Computed values

[PBE+rVV10L] Bi1 Li1 O2 (P-6m2) (remark: doubtful): effective mass of electrons = 1.98 mₑ
[GGA-PBEsol] MgTa2O6 (P42/mnm) (remark: doubtful: the k-points may have missed a band edge, or a crossing of bands): effective mass of electrons = 1.31 mₑ
[GGA-PBE] In1 N3 Sc2 (P-3m1), +1.2% [0001]/[1-100] shear strain (remark: doubtful): effective mass of electrons = 0.36 mₑ
[PBE+D4] InGa5Al2P8 (Cm): effective mass of electrons = 0.14 mₑ